First-principles data

WZrSiN (space group R3m) was studied in PET-OMat-S (machine-learned potential) (remark: without LO-TO splitting), where its highest zone-center phonon equals 501 cm-1. NiRu (space group P4/mmm) ([001], [100] shear strain component = +4.5%) was studied in PBEsol (remark: without LO-TO splitting), where its highest zone-center phonon equals 259 cm-1. Au$_3$K$_3$Sb$_2$ (space group R$\bar{3}$m) (uniaxial [0001] strain of -1.5%) was studied in PET-OMat-S (machine-learned potential) (remark: without LO-TO splitting), where its highest zone-center phonon equals 182 cm-1. Ag2ZnSnS4 (space group I-42m) was studied in SevenNet-l3i5+D3(BJ) (machine-learned potential) (remark: without LO-TO splitting), where its highest zone-center phonon equals 324 cm-1.